Simulation summary

* adsorbate-free Ru(0001), surface Ru atom (bonded to 9 Ru, and to N of the adsorbate; 0.1 Å above the adsorbate-free surface's top heavy atom) beside reacted N2O (split into N2 (on Ru) and O (on Ru)), θ = 0.99 nm⁻²: PBEsol ΔSCF on r2SCAN+rVV10 geometries (remark: other products may be lower) Ru 3d5/2 core-level binding energy (CLBE, Fermi-level reference, aligned to one measured peak) 279.95 eV, Ru 3d5/2 core-level shift with respect to the substrate line -0.05 eV
* bare RuAl(110) surface, surface Ru atom (bonded to H, 6 Al and 4 Ru, and to C of the adsorbate; 0.1 Å above the adsorbate-free surface's top heavy atom; one of 3 alike) beside reacted (benzene)(1,3-cyclohexadiene)ruthenium (split into C12H13Ru (on Al and Ru) and H (on Ru)), θ = 1.00 nm⁻²: r2SCAN ΔSCF on r2SCAN+rVV10 geometries (remark: its lab check passed, but had no case like this; its calibration, in a metal, may not carry over; other products may be lower) Ru 3d5/2 core-level binding energy (CLBE, Fermi-level reference, aligned to one measured peak) 279.06 eV